Compound  System  Method  Remark  Quadrupole coupling C_Q of ¹⁷O [MHz]
InGaZnO₄ in a low-density amorphous state at 4.75 g/cm³  O atom (bonded to 1 In, 1 Ga and 1 Zn at 1.85 to 2.04 Å), undefected host, quenched structure no. 4  LAK on r2SCAN geometries  such values missed their lab check; a learned potential made the glass  2.94